Computed values

formula; symmetry; system; functional; remark; isotropic ⁹¹Zr HFCC [MHz]
monoclinic ZrO2; -; Ti-N pair (Ti_{Zr}–N_{O}), charge +2, spin 1/2, on the O site with 3 Zr at a mean 2.09 Å, about C1 symmetry, nucleus: Zr with 7 O at 2.02 to 2.29 Å, 3.07 Å from the atom with the most spin; HSE06; "hardly checked against measurements for such a metal; the isotropic part is numerically unsure by about 3 MHz; the isotropic part lacks core polarization"; -20.4
HfZrO4; Pc; N on O's site next to N on O's site, polar orthorhombic phase, Hf and Zr in alternate (001) planes, charge +1, spin 1/2, on the O site with 1 Hf and 2 Zr at a mean 2.11 Å and the O site with 1 Hf and 2 Zr at a mean 2.11 Å, about C1 symmetry, nucleus: Zr with 5 O at 2.05 to 2.22 Å and 2 N at 2.06 to 2.20 Å, 2.06 Å from the atom with the most spin; DD-PBE0 on HSE06 geometries; "the isotropic part is numerically unsure by about 3 MHz; the isotropic part lacks core polarization"; 7.64